Calculated properties

Calculations on CoPd [P3m1, #156] (under uniaxial strain of +2.4% in the [0001] direction) with GGA-PBEsol yield a net magnetization of 1.09 Bohr magnetons per atom. Measurements on unstrained CoPd (Fm-3m) find a saturation moment per atom of 1.16 μB (extrapolated to 0 K and infinite field, magnetic induction). With r2SCAN+D3(BJ), we obtain for SrBaDySbO6 [F-43m, #216] a net magnetization of 0.50 Bohr magnetons per atom. Calculations on Cs4Rb2V2O7 [P21/c, #14] with PBE+U yield a net magnetization of 0.00 Bohr magnetons per atom. With GGA-PBEsol, we obtain for FeNiO2 [P4/mmm, #123] (-2.25% equibiaxial strain in (001)) a net magnetization of 1.39 Bohr magnetons per atom. Calculations on Rb2TlVF6 [P-1, #2] with PBE+U yield a net magnetization of 0.20 Bohr magnetons per atom. With PW91, we obtain for PbFeO2 [P4/mmm, #123] a net magnetization of 0.96 Bohr magnetons per atom. With PBE+U, we obtain for Cu2SbFe3O8 [R-3m, #166] a net magnetization of 0.00 Bohr magnetons per atom. With PBE+U, we obtain for Cd2InFeO5 [P63/mmc, #194] a net magnetization of 0.56 Bohr magnetons per atom. Calculations on Hf3CrN4 [Pm-3m, #221] with GGA-PBEsol yield a net magnetization of 0.38 Bohr magnetons per atom. Calculations on iron selenide [Cmme, #67] (pressurized to 2 GPa) with rev-vdW-DF2 yield a net magnetization of 0.00 Bohr magnetons per atom. With DFT-LDA, we obtain for Mn2RuCo [Pmmm, #47] (using the Mn2FeCo cell parameters) a net magnetization of 0.78 Bohr magnetons per atom. Calculations on Ta2NbMoCo8 [P3m1, #156] (under uniaxial strain of -0.8% in the [0001] direction) with GGA-PBEsol yield a net magnetization of 0.43 Bohr magnetons per atom.